Calculated properties

GaNbSe₄ [P2/m, monoclinic]; PBE+D3(BJ); density 5.989 g/cm³; mean distance to the nearest neighbour 2.558 Å; lattice constant a 5.814 Å; lattice constant b 3.501 Å; lattice constant c 6.520 Å; β of the conventional cell 91.17 °